Computed values

compound; space group; method; result
CePbCs2Se4; P2/m; r2SCAN+rVV10; "hole mass (at 6° from a) 0.46 m_e; hole mass (along b) 1.3 m_e; hole mass (at 6° from the normal to the ab plane) 2.7 m_e"
ScFeSr2O5; Cmc21; r2SCAN+U; "hole mass (along c) 1.4 m_e; hole mass (along a) 3.3 m_e; hole mass (along b) 33 m_e"
Sn3B4O9; P21/c; DFT (r2SCAN); "hole mass (along b) 0.78 m_e; hole mass (at 20° from the normal to the bc plane) 1.7 m_e; hole mass (at 20° from c) 3.9 m_e"
Fr2NpS3; C2/c; r2SCAN+rVV10; hole mass (along c) 0.97 m_e
MgZnV4O10; Amm2; r2SCAN+U; hole mass (along b) 2.2 m_e
C6H6FeN3O2S; P-1; r2SCAN+rVV10; "hole mass (at 13° from [110]) 4.0 m_e; hole mass (at 28° from [1−10]) 8.1 m_e; hole mass (at 11° from [10−1]) 18 m_e"
SmLi2SbS4; P2/m; DFT (r2SCAN); "hole mass (at 15° from c) 0.18 m_e; hole mass (at 15° from the normal to the bc plane) 0.64 m_e; hole mass (along b) 1.0 m_e"
C3H10Cl2N2; P21/c; r2SCAN+rVV10; "hole mass (at 5° from the normal to the ab plane) 6.1 m_e; hole mass (along b) 8.8 m_e; hole mass (at 5° from a) 14 m_e"
MnLiCsS2; I-4m2; DFT (r2SCAN); "hole mass (in the ab plane) 1.4 m_e; hole mass (along c) 1.3 m_e"
PdFr2Po2; Immm; r2SCAN+rVV10; "hole mass (along b) 0.25 m_e; hole mass (along a) 1.5 m_e; hole mass (along c) 2.0 m_e"
CrMg3N3; P63/mmc; DFT (r2SCAN); "hole mass (in the ab plane) 7.4 m_e; hole mass (along c) 9.2 m_e"
Li2TlAsS4; I-42m; DFT (r2SCAN); "hole mass (in the ab plane) 0.54 m_e; hole mass (along c) 1.9 m_e"
Sn2SrI6; C2/m; r2SCAN+rVV10; "hole mass (at 8° from a) 1.2 m_e; hole mass (at 8° from the normal to the ab plane) 2.0 m_e; hole mass (along b) 2.0 m_e"
NbAg3F8; C222; r2SCAN+rVV10; "hole mass (along a) 1.6 m_e; hole mass (along c) 2.1 m_e"
C6H12BNO6; C2221; r2SCAN+rVV10; "hole mass (along c) 5.7 m_e; hole mass (along a) 9.3 m_e; hole mass (along b) 23 m_e"
Cs3Ho3NpS8; R-3m; r2SCAN+rVV10; "hole mass (in the ab plane) 1.6 m_e; hole mass (along c) 13 m_e"